Computed values

* 4H-SiC (space group P6₃mc), titanium–chlorine defect pair (Ti_Si–Cl_C), 4H polytype, charge +2, spin 1/2, on the quasi-cubic site of C and the quasi-cubic site of Si, about Cs symmetry, nucleus: Si with 4 C at 1.85 to 1.94 Å, 2.67 Å from the atom with the most spin, mean of 2 alike: PBEsol on HSE06 geometries (remark: the isotropic part lacks core polarization) isotropic ²⁹Si hyperfine coupling a -25.9 MHz, axial ²⁹Si hyperfine coupling b (A∥ = a + 2b) -0.66 MHz